Computed values

1. a free-standing (100) film of 12 cation layers cut from tetragonal (P42/nmc) HfO2, indexed on a 3.6 × 3.6 × 5.2 Å cell, bare: r²SCAN+rVV10 (remark: the same calculation in HSE06 missed its lab check; it may have no barrier to the lower form; only metastable; the k-mesh can miss a band edge) ionization energy from the bulk VBM at the surface with the higher vacuum level 7.17 eV, IP (bulk VBM, lower-vacuum-level side) 6.20 eV